DFT results

LiAcZr2N4 (space group Cmcm); r2SCAN meta-GGA; mean electron mass 0.38 electron masses
Ti2Pd8Ge (space group Immm); r2SCAN meta-GGA; absorption of a small sphere in water (400 to 700 nm) 9.5 μm²/μm³; absorption of a small sphere in water (700 to 1350 nm) 3.3 μm²/μm³
Ti4TaCo (space group Cmmm); r2SCAN meta-GGA; states at Fermi level with spin-orbit coupling 1.01 per eV per atom; cohesive energy with spin-orbit coupling 5.17 eV/atom
TlAg2CaCl8 (space group P2/m); r2SCAN+rVV10 shifted to the HSE06 gap; refractive index at long wavelengths 3.20; electronic permittivity 10.2; refractive index at 589 nm 2.23; birefringence at long wavelengths 2.618; birefringence at 589 nm 1.016; onset of direct absorption at 1 per μm 0.57 eV
Ca6PtAu (space group Amm2); r2SCAN meta-GGA; colour CIELAB (L*) 85; colour CIELAB (a*) -2; colour CIELAB (b*) 9; colour CIELAB (C*) 10
Cs5AgO (space group C2/c); r2SCAN meta-GGA; mean Bader basin volume (Cs) 65.5 Å³; mean Bader basin volume (Ag) 66.9 Å³; mean Bader basin volume (O) 21.2 Å³
InTa2S4 (space group Imm2); r2SCAN meta-GGA; mean interband ε2 from 800 to 2500 nm 4.6
Ca3Cd2Tl (space group Cmmm); r2SCAN meta-GGA; volume 28.0 Å³ per atom
Pd3Pt3Sn2 (space group Pmmm); r2SCAN meta-GGA; unscreened plasma energy of free electrons 2.12 eV; least unscreened plasma energy over polarisations 1.92 eV; plasmonic quality −ε1/ε2 at 633 nm 0.08; sunlight absorbed by an opaque piece 38 %; daylight through a 10 nm film 13 %; mean interband ε2 from 800 to 2500 nm 35
Hf3Ni2Au3 (space group P-62m); r2SCAN meta-GGA; states at the Fermi level per eV per atom of its element (Hf 5d) 0.93; states at the Fermi level per eV per atom of its element (Ni 3d) 0.26; states at the Fermi level per eV per atom of its element (Au 5d) 0.14
K2InVF6 (space group P-1); r2SCAN+U; volume 17.2 Å³ per atom
RbTl2HoBr6 (space group R3); r2SCAN+rVV10; distance to the next valence band 0.15 eV
Na6VF8 (space group Fm-3m); r2SCAN+U; other spins edge below the valence band top 5.19 eV; other spins edge above the conduction band bottom 0.16 eV
Cs3Nb2I9 (space group P63/mmc); r2SCAN+rVV10; field gradient Vzz (Nb) -9.70 ×10²¹ V/m²; field gradient's asymmetry (Nb) 0.02; quadrupole coupling size (Nb) 75.0 MHz; highest NQR line (Nb) 12.5 MHz
L12 ErAl3; r2SCAN meta-GGA; field gradient Vzz (Er) 0.00 ×10²¹ V/m²; field gradient Vzz (Al) 2.10 ×10²¹ V/m²; field gradient's asymmetry (Al) 0.00; quadrupole coupling size (Al) 7.44 MHz; highest NQR line (Al) 2.23 MHz
NbPd6Ag (space group P4/mmm); r2SCAN meta-GGA; field gradient Vzz (Nb) -1.36 ×10²¹ V/m²; field gradient's asymmetry (Nb) 0.00; quadrupole coupling size (Nb) 10.5 MHz; highest NQR line (Nb) 1.75 MHz; field gradient Vzz (Ag) 1.83 ×10²¹ V/m²; field gradient's asymmetry (Ag) 0.00
LaMgZnAl (space group F-43m); r2SCAN meta-GGA; volume 22.7 Å³ per atom
YCr(BO3)2 (space group R-3); r2SCAN + SOC; orbital moments (spins along c, Cr) -0.025 μB; orbital moments (spins along a, Cr) -0.027 μB
C4H6N6O (space group Cc); r2SCAN+rVV10; energy above hull 215 meV/atom; cohesive energy 4.63 eV/atom; density 1.66 g/cm³
La3HfN4 (space group Pmn21); r2SCAN meta-GGA; calculated band gap with spin-orbit coupling 0.00 eV
Ca2Bi (space group I4/mmm); r2SCAN shifted to the HSE06 gap + SOC; refractive index at 589 nm (across c) 3.67; refractive index at 589 nm (along c) 2.83
V(BF4)2 (space group C2/c); HSE06 hybrid DFT; calculated band gap 5.28 eV
K2Ba2NpO6 (space group C2/m); r2SCAN+U; electrons per atom (filled shells, K 3p) 6.0; band centre from the valence band top (filled shells, K 3p) -12.73 eV; electrons per atom (filled shells, Ba 5p) 5.9; band centre from the valence band top (filled shells, Ba 5p) -10.79 eV; electrons per atom (filled shells, Np 6d) 1.7; band centre from the valence band top (filled shells, Np 6d) -2.54 eV
MnCr3P6Te2O24 (space group P1); r2SCAN+U; mean Bader charge (Mn) 1.61 e; mean Bader charge (Cr) 2.02 e; mean Bader charge (P) 3.88 e; mean Bader charge (Te) 2.18 e; mean Bader charge (O) -1.47 e